Calculated properties

Formula, Symmetry, Method, Average bond length from Ta to its 9 closest atoms [angstrom]
ordered CuTa0.5Nb1.5Sb3, Fmm2, DFT-r2SCAN, 2.879